- SiO2 on (001) silicon, Si dangling bond (backed by three Si, a centre of the Pb family) near the interface, 0.9 Å into the Si from interface 1, total charge 0, reaction: Si-H + HF → Si-F + H2: DFT-r2SCAN (remark: one path at one site in one model; not checked against measurements) relative energy of the initial configuration (zero: neutral passivated defect alone + gaseous HF) -0.03 eV, transition-state energy E_TS referenced to the isolated neutral passivated dangling bond and HF(g) 1.38 eV, E_final − [E(isolated neutral passivated site) + E(HF, gas)] -0.86 eV, reaction energy from isolated reactants to isolated products -0.96 eV
- hexagonal La2O3 (space group P-3m1), Si_La–N_O, charge -1, spin 1/2, on the O site with 4 La at a mean 2.39 Å, about C1 symmetry, nucleus: La with 7 O at 2.41 to 2.94 Å, with the most spin: DFT-HSE06 (remark: this charge is never the stable one; the cell is far too small for this state; the isotropic part lacks core polarization) eigenvalue of the ¹³⁹La hyperfine interaction tensor with the smallest absolute value 24.9 MHz, intermediate-magnitude principal value of the ¹³⁹La hyperfine tensor 25.9 MHz, eigenvalue of the ¹³⁹La hyperfine interaction tensor with the largest absolute value 58.2 MHz
- crystalline InP (F-43m) containing 6.25 Tl_In impurities per hundred In sites (1.2×10²¹ cm⁻³), non-SOC calculation, ordered array of charge-neutral dopants, undoped r2SCAN+rVV10 cell parameters: DFT-r2SCAN (remark: not checked against measurements) host-core-aligned shift of the valence band maximum (VBM) with doping 0.029 eV, spectral weight retained by the valence band edge 99 %, Tl character of the VBM 1.9 %, host-core-aligned shift of the conduction band minimum (CBM) with doping -0.084 eV, remaining spectral weight at the bottom of the conduction band 98 %, Tl-projected weight of the conduction-band edge 5.3 %
- CO adsorbed on AlN(10-10), with one NH2 on each top Al and one H on each top N, coverage 1.08 per nm², intact: RPBE-D3//r2SCAN+rVV10 (remark: not checked against measurements) E_ad (negative values indicate attraction to the surface) -0.18 eV
- short-circuited TiN(111)/Pca2_1-Hf0.5Zr0.5O2(001)/TiN(111) heterostructure with each electrode terminated by its Ti plane, 8 cation planes thick, ordered alloy, rock-salt TiN strained to fit the film, abrupt single-domain model, polarization counted from cubic fluorite, with 1/2 O added and 1/2 H added for each outermost cation at its top interface: PBEsol with a finer k-mesh on r2SCAN+rVV10 geometries (remark: not checked against measurements) areal energy difference ΔE/A (polarised up minus polarised down) -0.17 J m-2
- gas-phase protolysis NiCp(NO) + N2H4 → Ni(NH2NH)(NO) + CpH: ωB97X-D3(BJ) (remark: spin-contaminated) reaction entropy ΔS_r (298 K, 1 bar) 39.7 J/(mol K), ΔZPE_rxn -7.8 kJ mol⁻¹
- amorphous SiO2 terminated with free OH groups at 1.4 per nm², etch step (*O)Si(OH)3 + H2O(g) → *OH + Si(OH)4(g) (H2O breaking the last Si-O back bond; once the site has reacted with 2 H2O), surface Si with pre-reaction bonds to O of 1.62, 1.63, 1.63 and 1.64 Å, of which the 1.64 Å one breaks, lateral cell area 1.45 nm²: rev-vdW-DF2//r2SCAN+rVV10 (remark: not checked against measurements; one patch of a glass that a learned potential made; one site of one small amorphous model; the surface is metastable, as it has a lower form) reactant adsorption energy (negative if bound) -1.16 eV, reaction energy from separated reactants to separated products 0.80 eV, ΔE_r for the most favorable site identified (isolated reactants → isolated products) 0.72 eV, E(adsorbed products) − E(separated reactants) -0.32 eV, desorption energy E_des of the volatile product 1.12 eV
- interstitial O near the interface of monoclinic HfO2(001) on amorphous SiO2, 2.3 Å into the monoclinic HfO2 from interface 2, bonded to 3 Hf at charge 0, bonded to 3 Hf at charge -2: DFT-r2SCAN (remark: one site in one model; a metastable level in HSE06; the defect moves or rebonds away from this site; its depth differs with its charge; the same calculation in HSE06 missed its lab check) thermodynamic transition level ε(-1/-2) referenced to the valence band maximum of monoclinic HfO2 1.29 eV
- c-Si, Se_Si–Pt_Si, charge +1, spin 1/2, about C1 symmetry, nucleus: Pt with 3 Si at 2.32 to 2.34 Å and 1 Se at 2.52 Å, part of the defect and with the most spin: DFT-HSE06 (remark: transition-metal guests' couplings missed their lab check; sensitive to the k-mesh; rough, as it's sensitive to the k-mesh; the orbital term is left out, and may be large) axial hyperfine parameter b for platinum-195 (defined by A∥ = a + 2b) 299 MHz
- amorphous 1:4:1 indium-gallium-zinc oxide, O atom (bonded to 1 In and 2 Ga; 3.31 Å from the defect) at an O vacancy holding one H (charge +1; as H on metal; the missing O was bonded to 1 In, 1 Ga and 2 Zn; nearest metals Zn at 1.9 Å, Zn at 1.9 Å, In at 2.2 Å, Ga at 2.5 Å and Ga at 3.6 Å): DFT-r2SCAN (remark: not checked against measurements; a learned potential made the glass; without the cell's charged background, about 0.2 eV higher per unit of positive charge; with the core hole its sign may differ) O 1s binding energy shift without final-state effects, relative to the O average in the defect-free film 0.40 eV, O 1s binding energy shift in the initial-state approximation, relative to the same atom without the defect 0.28 eV
- SiH2I2* dissociation into SiHI2* and H* on Si-terminated TaSi2(10-12) with 15.7 preadsorbed F atoms per nm², 1.53 nm² of surface per periodic cell: harmonic transition-state theory on r2SCAN+rVV10//rev-vdW-DF2 (remark: the same calculation in rev-vdW-DF2 missed its lab check on clean surfaces' barriers; the layer has a lower arrangement that the search missed; the surface itself rearranges; the layer rearranges into a lower form than its reference; the search may have missed a lower arrangement of the layer; may include a further rebuilding of the surface) log₁₀ of the reaction probability per gas-surface collision at 300 °C, without blocking by the layer -10.5
- bare (111)-oriented platinum surface, surface Pt atom (bonded to 9 Pt, and to Ti of the adsorbate; level with the adsorbate-free surface's top heavy atom; one of 2 alike) beside the adsorbed product of the step TiCl3* → TiCl2* + Cl* (earlier: TiCl4 dissociates at its bond to Cl), adsorbed at a surface density of 0.94 × 10¹⁴ per cm²: r2SCAN ΔSCF on r2SCAN+rVV10 geometries (remark: its lab check passed, but had no case like this; the program warned about the relaxation's electronic state; the product may have lower forms) Pt 4f7/2 core-level binding energy (CLBE, Fermi-level reference, aligned to one measured peak) 70.74 eV, Pt 4f7/2 binding energy shift relative to the substrate peak -0.32 eV, initial-state component of the Pt 4f7/2 binding energy shift with respect to the substrate line -0.46 eV, final-state component of the Pt 4f7/2 CLS (referenced to the substrate line) 0.14 eV
- In(CH3)3 + CH3C(O)OH → In(CH3C(O)O)(CH3)2 + CH4 (protonolysis, gas phase): transition-state theory with Eckart tunneling on CCSD(T)//ωB97X-D3(BJ) (remark: the same calculation in ωB97M-V missed its lab check on rates; overstated, as the saddle lies below the reactants; its basis overbinds saddles with such heavy atoms, so the barrier is probably too low) log10 of the bimolecular rate constant in cm³/(molecule·s) at 100 °C (high-pressure limit) -11.2, log10 of the bimolecular rate constant in cm³/(molecule·s) at 200 °C (high-pressure limit) -12.0, log10 of the bimolecular rate constant in cm³/(molecule·s) at 300 °C (high-pressure limit) -12.5, log10 of the bimolecular rate constant in cm³/(molecule·s) at 400 °C (high-pressure limit) -12.8
- amorphous 2:3:1 indium-gallium-zinc oxide, O atom (neighbours Ga at 1.81 Å (which has 4 O), In at 2.14 Å (5 O), In at 2.17 Å (4 O); 3.38 Å from the defect) at an O vacancy (charge 0; the missing O was bonded to 3 In; nearest metals In at 1.8 Å, In at 2.0 Å, In at 2.5 Å, Zn at 3.4 Å and Ga at 3.5 Å): HSE06 on r2SCAN geometries (remark: such values missed their lab check; a learned potential made the glass) nuclear quadrupole coupling constant C_Q of ¹⁷O 4.43 MHz, EFG asymmetry parameter η 0.50
- SiGe (F-43m) at a substitutional Mn doping level of 7.3×10²⁰ cm⁻³ (Ge-site dopant fraction x = 3.12%), chemically ordered alloy, periodic neutral impurities, r2SCAN lattice of the undoped host, spin-orbit coupling neglected: LAK on r2SCAN geometries (remark: not checked against measurements; its carriers are neither clearly free nor bound; the valence band edge is ill-defined) calculated average energy above E_V of the second-lowest majority-spin defect band in the gap 0.39 eV, calculated lower band edge of the next-to-lowest majority-spin impurity band in the gap, above E_V 0.18 eV, calculated top of the second-lowest majority-spin impurity band in the gap above the valence band edge 0.65 eV, filling of the second-lowest spin-majority impurity band within the gap 5 %, Mn-projected weight of the second-lowest majority-spin impurity band within the bandgap 26 %, weight of the second-lowest majority-spin in-gap impurity band on the atoms neighboring Mn 23 %
- vacancy on the Si site with added H near the Si4O5N2/Si(001) interface, 1.0 Å deep in Si, measured from interface 1: TASK (remark: one site in one model; the passivant doesn't stay bonded at the defect; the defect moves or rebonds away from this site; the same calculation in HSE06 missed its lab check) (+1/0) charge transition level above the Si VBM 0.53 eV
- SnCl4 + CH3C(O)OH → Sn(CH3C(O)O)Cl3 + HCl (protonolysis, gas phase): transition-state theory with Eckart tunneling on PW6B95-D3(BJ)//ωB97X-D3(BJ) (remark: the same calculation in ωB97M-V missed its lab check on rates) log10 of the bimolecular rate constant in cm³/(molecule·s) at 100 °C (high-pressure limit) -20.7, log10 of the bimolecular rate constant in cm³/(molecule·s) at 200 °C (high-pressure limit) -19.3, log10 of the bimolecular rate constant in cm³/(molecule·s) at 300 °C (high-pressure limit) -18.4, log10 of the bimolecular rate constant in cm³/(molecule·s) at 400 °C (high-pressure limit) -17.8
- first transition state in the aqueous cleavage of the Ge-O bond of Ge(GeH3)(OH)2-OGeH3 (a cluster model of germanium's native oxide) by acid hydrolysis with H3O⁺, 3 further explicit waters, etchant at 1 mol/L, associative path; at this point: Ge-O forms and H transfer: B3LYP-D4/C-PCM Ge–O(leaving group) distance 1.846 Å, magnitude of the imaginary wavenumber 470 cm-1, r(Ge–O, forming) 2.774 Å, angle between the forming bond and the leaving-group bond 164 deg
- Zn_Hf defect near the interface between amorphous HfO2 and the amorphous InGa3Zn2O8 beneath it, within a-HfO2, 2.5 Å beyond interface 2, first shell of 6 O: HISS (remark: one site in one model; a metastable level in HSE06; includes a wider rearrangement of the stack; involves a charge at which the stack's own anions bond to each other; the same calculation in HSE06 missed its lab check) (+2/+1) charge transition level above the a-InGa3Zn2O8 VBM 2.18 eV
- amorphous InGaZnO4 cooled from the melt at 3 K/ps, In atom (with a share of the trapped electrons; neighbours O at 2.26, 2.32, 2.33 and 2.51 Å; nearest metal Zn at 2.93 Å; 1.63 Å from the defect) at an O vacancy (charge 0; the missing O was bonded to 1 In, 1 Ga and 1 Zn; nearest metals Zn at 1.5 Å, In at 1.6 Å, Ga at 2.6 Å, Ga at 3.3 Å and In at 3.7 Å): LAK on r2SCAN geometries (remark: such values missed their lab check, which had only other elements; a learned potential made the glass) C_Q(¹¹⁵In) -253 MHz, EFG asymmetry parameter η 0.31
- the reaction SiHCl3* → SiCl3* + H* on Ni/Si-terminated NiSi(111) precovered with 1.9 (EtCp) per nm², 1.54 nm² cell: harmonic transition-state theory on r2SCAN+rVV10//rev-vdW-DF2 (remark: the same calculation in rev-vdW-DF2 missed its lab check on clean surfaces' barriers; the saddle is mainly another motion than the bond's breaking; may be too fast, as any rise to the separated fragments isn't counted) lg(k_fwd/s⁻¹) at 200 °C 9.0, lg(k_fwd/s⁻¹) at 300 °C 9.5, lg(k_fwd/s⁻¹) at 400 °C 9.9
- pre-reaction complex of the gas-phase oxidative addition CoCl2 + H2O → CoH(OH)Cl2, quartet state: ωB97X-D3(BJ) O-H bond length (bond that breaks during the reaction) 0.97 Å, Mayer bond order (MBO) of the O–H bond cleaved during the reaction 0.96, d(Co–O) for the bond formed by the reaction 2.09 Å, bond order (Mayer) of the Co–O bond formed on going from reactants to products 0.30, d(Co–H) for the bond formed by the reaction 2.63 Å, bond order (Mayer) of the Co–H bond formed on going from reactants to products 0.00
- reaction FeH(CO)3(g) + e⁻ → FeH(CO)2⁺(g) + CO(g) + 2e⁻: CCSD(T)//ωB97X-D3(BJ) (remark: not checked against measurements; some of this molecule's thresholds have a large triples correction; a ground state's spin is unsure; a structure keeps a stray imaginary mode) thermochemical threshold E_th(0 K) 9.12 eV
- aqueous [Cr(NH3)(H2O)5]²⁺, octahedral, quintet: B3LYP-D4/C-PCM with no outer waters maximum harmonic vibrational wavenumber 3838 cm-1
- H/Ge(111) at 1 ML coverage (one H atop each surface Ge), band of the Ge-H stretch of GeH bonded to three Ge (4 modes per cell) at the reacting site after the step Ge-H* + MoO2Cl2 → Ge-MoO2Cl* + HCl, cell covering 1.2 square nanometres: r2SCAN+rVV10 (remark: not checked against measurements; the product may have lower forms) IR intensity per cell with the field normal to the surface 41 km/mol
- reaction Al(N(CH3)2)(acac)* → Al(N(CH3)2)* + acac* on Al-terminated Ni2Al3(10-11), acac: acetylacetonate: r2SCAN+rVV10//rev-vdW-DF2 (remark: this method puts whole depositions too far uphill) ΔE_r (each adsorbed species calculated separately) 0.32 eV
- amorphous oxide of Ga and Zn in the atomic ratio 2:1, 10 non-hydroxyl O atoms (those within 4 Å of the defect) at interstitial H (charge +1; as a hydroxyl; nearest metals Ga at 2.4 Å, Zn at 2.4 Å, Ga at 2.6 Å, Ga at 3.1 Å and Ga at 3.3 Å): DFT-r2SCAN (remark: not checked against measurements; a learned potential made the glass; without the cell's charged background, about 0.2 eV higher per unit of positive charge) mean initial-state chemical shift in O 1s binding energy with respect to the same sites in the defect-free host 0.17 eV
- protonolysis reaction Sn(CH3)4(g) + HBr(g) → Sn(CH3)3Br(g) + CH4(g): ωB97X-D3(BJ) activation entropy at 298 K and 1 bar relative to the separated reactants on the singlet surface -133.3 J/(mol K), zero-point energy correction to the activation enthalpy from separated reactants (singlet pathway) 2.3 kJ mol⁻¹
- β-Ga2O3 (space group C2/m), K_Ga center, octahedral Ga site, -2 charge state, free-carrier scattering neglected, defect concentration 1×10²⁰ cm⁻³: PBEsol (partly with r2SCAN force constants) + T-matrix and Boltzmann transport (remark: the same calculation in r2SCAN missed its lab check on dopants that give free carriers; the defect's scattering is probably a little low) ⟨τ_ph-def⁻¹⟩ at 1.5 THz (IFC perturbation only) 8.3 ns⁻¹, ⟨τ_ph-def⁻¹⟩ at 2 THz (IFC perturbation only) 82 ns⁻¹, ⟨τ_ph-def⁻¹⟩ at 3 THz (IFC perturbation only) 110 ns⁻¹, ⟨τ_ph-def⁻¹⟩ at 4 THz (IFC perturbation only) 110 ns⁻¹, ⟨τ_ph-def⁻¹⟩ at 6 THz (IFC perturbation only) 96 ns⁻¹
- the reaction Ru(dmpd)2* → Ru(CH3C(CH)CHC(CH2)CH3)(dmpd)* + H* on Ru(10-15) precovered with 11.8 H per nm², 1.69 nm² cell, dmpd: 2,4-dimethylpentadienyl: harmonic transition-state theory on optB88-vdW//rev-vdW-DF2 (remark: the same calculation in rev-vdW-DF2 missed its lab check on clean surfaces' barriers; an adsorbed state may be short-lived; may be too fast, as any rise to the separated fragments isn't counted) lg(k_fwd/s⁻¹) at 200 °C 13.0, lg(k_fwd/s⁻¹) at 300 °C 13.0, lg(k_fwd/s⁻¹) at 400 °C 13.0
- β-Si3N4(10-10) with 4.5 NH2 and 4.5 NH per nm², etch step (*N)3SiF + HCl(g) → (*N)2SiClF + *NH (HCl breaking the Si-N back bond), 1.32 nm² cell: transition-state theory on HSE06-D3(BJ)//r2SCAN+rVV10 with a ωB97M-V cluster correction (remark: r2SCAN+rVV10 missed its lab check on barriers; a higher saddle may lie on the way; a proton is already shared or passed in the adsorbed state) base-10 logarithm of the first-order rate constant in s⁻¹ for reaction of the adsorbed reactant at 25 °C -24.5, base-10 logarithm of the first-order rate constant in s⁻¹ for reaction of the adsorbed reactant at 250 °C -8.6, base-10 logarithm of the first-order rate constant in s⁻¹ for reaction of the adsorbed reactant at 600 °C -0.1
- amorphous In-Ga-Zn oxide (In:Ga:Zn = 3:1:1), O atom (bonded to 2 In and 1 Ga; 1.63 Å from the defect) at interstitial H (charge +1; as a hydroxyl; nearest metals In at 2.6 Å, Ga at 2.7 Å, In at 2.7 Å, In at 2.8 Å and In at 2.8 Å): LAK on r2SCAN geometries (remark: such values missed their lab check; a learned potential made the glass) nuclear quadrupole coupling constant C_Q of ¹⁷O 4.08 MHz